Calculated properties

With r2SCAN+U, we obtain for triclinic VZnP₂O₇ (P-1, triclinic) a magnetic moment of 0.00 Bohr magnetons per atom.
With DFT-r2SCAN, we obtain for orthorhombic Co-Ni-Pt compound CoNi₂Pt₃ (Cmmm, orthorhombic) a magnetization of 0.75 T and a spin polarisation at the Fermi level of -65 %.
With DFT-r2SCAN, we obtain for cubic Sc-Cu-Sn compound ScCu₄Sn (F-43m, cubic) a lightness (L*) of 87, a colour parameter a* of 0.00, a CIE b* of 7 and a CIELAB chroma C* of 7.
With r2SCAN+U shifted to the HSE06 gap, we obtain for monoclinic FeYGe₂O₇ (C2/m, monoclinic) a photon energy at which the direct absorption coefficient reaches 1 μm⁻¹ of 4.22 eV, a calculated absorption onset relative to the band gap of 0.04 eV, a photon energy at which the direct absorption coefficient reaches 10 μm⁻¹ of 4.41 eV, a direct-transition absorption coefficient α(589 nm) of 0.00 per μm and an ideal solar cell efficiency η (thickness L = 0.5 μm, direct absorption) of 0.0 %.
With DFT-r2SCAN, we obtain for orthorhombic Hf-Zn-Al compound Hf₃Zn₂Al₃ (Cmcm, orthorhombic) a mean net atomic charge of Hf from Bader analysis of 1.21 e, a mean net atomic charge of Zn from Bader analysis of -1.93 e and a mean net atomic charge of Al from Bader analysis of 0.08 e.
With r2SCAN+rVV10, we obtain for monoclinic strontium zinc chloride (SrZn₂Cl₆) (C2/c, monoclinic) an average QTAIM atomic volume of Sr of 18.8 Å^3, an average QTAIM atomic volume of Zn of 12.6 Å^3 and an average QTAIM atomic volume of Cl of 31.0 Å^3.
With r2SCAN+U, we obtain for In3NpBr7 (Cm) a calculated E_gap of 0.67 eV.
Calculations on cubic europium ruthenium hydride (Eu₂RuH₆) (Fm-3m, cubic) with DFT-r2SCAN yield an electric field gradient Vzz at Eu of 0.00 ×10²¹ V/m², an electric field gradient Vzz at Ru of 0.00 ×10²¹ V/m², an electric field gradient Vzz at H of 0.80 ×10²¹ V/m², an asymmetry parameter of the electric field gradient at H of 0.00, an abs(CQ) for H of 0.056 MHz and a position of the highest-frequency peak in the hydrogen NQR spectrum of 0.042 MHz.
Calculations on rhombohedral silver scandium sulfide (AgScS₂) (R3m, rhombohedral) with DFT-r2SCAN yield a band gap pressure coefficient of -22.5 meV/GPa, a calculated band gap volume deformation potential of 1.73 eV, a calculated direct-gap volume deformation potential aV of 2.58 eV and a modulus of hydrostatic compression of 77.1 GPa.
Calculations on TiMnPt2 (Pmmm) with DFT-r2SCAN yield a product of resistivity and electron mean free path along the least favourable axis of 17.7 ×10⁻¹⁶ Ω m².
With DFT-r2SCAN, we obtain for rhombohedral La-Rh compound La₃Rh₂ (R-3c, rhombohedral) an atomic volume of 29.4 A^3/atom.
With DFT-r2SCAN, we obtain for Mg2PdAu4 (I4/mmm) a bulk modulus B of 113 GPa.
With DFT-r2SCAN, we obtain for monoclinic Mg-Ni-Sn compound Mg₂Ni₂Sn (C2/c, monoclinic) a g(EF) of 0.49 per eV per atom.
Calculations on tetragonal Zr-Ga compound ZrGa (I4₁/amd, tetragonal) with DFT-r2SCAN yield a Zr 4d partial density of states at the Fermi level per eV per Zr atom of 0.81, a Ga 4s partial density of states at the Fermi level per eV per Ga atom of 0.003 and a Ga 4p partial density of states at the Fermi level per eV per Ga atom of 0.10.
Calculations on tetragonal tin fluoride (SnF₃) (P4₂/mcm, tetragonal) with DFT-r2SCAN yield a calculated minimum direct band gap of 3.33 eV and a calculated band gap including spin-orbit coupling of 3.31 eV.
With r2SCAN+rVV10, we obtain for triclinic C₁₀H₁₄CdN₈O₂ (P-1, triclinic) a hull distance of 215 meV per atom, an atomization energy per atom of 4.57 eV per atom and a density ρ of 1.85 g/cm3.